{"formula": "GaAl2B3N6", "sg": "Cm", "case": "+3% uniaxial strain along [100]", "xc": "PBEsol", "electron effective mass [electron masses]": 0.59}